* Mg2Sc2Ni (I4/mmm), (001) plane strained biaxially by -1%: r²SCAN density of states within about 0.2 eV of the Fermi level 0.521 states/eV per atom, energy relative to the unstrained cell 0.791 meV/atom, mean in-plane stress, positive in tension -0.477 GPa
* CaCu2O3 (Pmmn): HISS volume 12.2 Å³ per atom
* NaLiHfF6 (P312): QSGW theoretical band gap 13.56 eV
* HfTi2Au (P4/mmm): RPA@r²SCAN energy of formation -0.23 eV per atom
* Cd3Zn3SeTe5 (P3m1): r²SCAN0 theoretical band gap 2.11 eV
* ordered SrSn2Sb1.5As0.5 (Cm): N12-SX theoretical band gap 0.18 eV
* AlCoF6 (R-3): PBEsol+SOC theoretical band gap 0.00 eV
* Zr5MoC2N4 (P-6m2): r²SCAN volume 12.0 Å³ per atom
* Sn2Si2CGe3 (Amm2): r²SCAN (remark: doubtful: the cell and its end members may not have kept one structure) energy of mixing from Si4CGe3 and Sn4CGe3 in the Amm2 structure -1.817 meV/atom
* ZrTi2CuN (P4/mmm): PET-OMAD-S (machine-learned potential) lowest optical phonon at the zone centre (negative if imaginary) 107.8 cm⁻¹
* Ti6Al3C2N (Cm), +2.4% biaxial strain in (010), no Poisson relaxation: MACE-MPA-0 (machine-learned potential) energy relative to the unstrained cell 15.45 meV/atom, mean in-plane stress, positive in tension 7.101 GPa
* MgGa2HfO6 (R3), ε_[11-20] = +1.2%, uniaxial: r²SCAN mean transverse strain -0.378 %